First-principles data

* SnGeO$_{3}$ (P2$_{1}$/c, monoclinic): r2SCAN+rVV10 (remark: elastically unstable) elastic constant C$_{46}$ -5.8 GPa